At the r2SCAN level, AgFeCl3 (Cmcm) shows an atomic volume of 20.1 Å³/atom.
According to r2SCAN, Mo<sub>2</sub>Al<sub>3</sub> (P-3m1) has a bulk modulus K of 132 GPa.
According to r2SCAN, Hf<sub>5</sub>Al<sub>3</sub>B (P6<sub>3</sub>/mcm) has a density of 9.99 g/cm³, a formation energy ΔE<sub>cp</sub> relative to the most competing phases of 57 meV/atom, a cohesive energy (E<sub>coh</sub>) of 5.89 eV/atom and a Fermi-level density of states of 0.63 per eV per atom.
According to r2SCAN, GaSeBr (P3m1) has a clamped-ion permittivity ε<sub>∞</sub> computed with the r2SCAN functional of 4.95.
At the r2SCAN level, EuAlSi (P-6m2) shows an atomic volume of 22.8 Å³/atom.
According to r²SCAN+rVV10, Bi<sub>2</sub>B<sub>2</sub>O<sub>3</sub>Te<sub>3</sub> (P-1) has a magnetic moment of 0.00 Bohr magnetons per atom.
According to r2SCAN, Fe<sub>6</sub>As<sub>2</sub>P (Amm2) has an atomic volume of 12.6 Å³/atom.
At the r2SCAN level, K2MgCl4 (I4/mmm) shows an atomic volume of 27.2 Å³/atom.